Calculated properties

orthorhombic Co₂Ni₂Cu₃ (Imm2), at 8 GPa by optB88-vdW -> net magnetization 0.56 μ_B/atom